Computed values

Task: estimate the r²SCAN, with a core hole result for V-phase Sc2AlSi2 (element: Al).
Answer: average Al 2p3/2 binding energy (core-hole method) 72.94 eV and largest Al 2p3/2 core-level shift between any two sites 0.00 eV

Q: What does r²SCAN, with a core hole give for Li5Ir2AlSi2 (space group R3m) (element: Al)?
A: The average Al 2p3/2 binding energy (core-hole method) is 72.72 eV and the largest Al 2p3/2 core-level shift between any two sites is 0.00 eV.